DFT results

Formula, Symmetry, Case, Theory, Result
trigonal MoSc2O6, P-31m, -, "r2SCAN+rVV10 with independent particles and HSE06's gap, at long wavelengths", long-wave birefringence by independent particles 0.070; long-wave refractive index by independent particles 2.48
orthorhombic IBr, Cmcm, -, HSE06+D3, volume 36 Å³/atom
trigonal Sn2MgF6, P3m1, -, HSE06, calculated least direct gap 5.35 eV; calculated band gap with spin-orbit coupling 5.08 eV
hexagonal TaHfB4, P6/mmm, "wavelength: 633, thickness: 10", "r2SCAN, from the optical spectrum", plasma energy of the free electrons 7.43 eV
HfMoNi6, P-6m2, -, r²SCAN, formation energy -0.2 eV/atom
rhombohedral LiN, R-3m, temperature: 300, Boltzmann equation in PET-MAD (on a structure that the potential relaxed and DFT didn't), free path beyond which half of the heat is carried at 300 K by the Boltzmann equation in a learned potential 5.3 nm
RbBO2, Fd-3m, -, LDA, static dielectric constant 12
monoclinic I2O5, P21/c, -, G0W0@r2SCAN (with r2SCAN's spin-orbit coupling added), calculated least direct gap by G0W0 with spin-orbit coupling 4.43 eV; calculated excess of the least direct gap over the band gap by G0W0 with spin-orbit coupling 0.07 eV